DFT results

Calculations on a freestanding (001)-oriented monoclinic Hf₀.₅Zr₀.₅O₂ (P21/c) thin film with a thickness of 6 cation layers (Hf and Zr in alternate planes, 2×1 cell, bare, doped with 1 Ce for Hf per 53 Å² cell, dopants in the middle layers) with r2SCAN+rVV10 (remark: not checked against measurements) yield an E_sol per Ce (fluorite CeO₂ → monoclinic HfO₂) of 0.616 eV per Ce.